Task: estimate the GGA-PBEsol result for Ti4Fe3Pd [#123].
Answer: net magnetic moment 0.06 μB/atom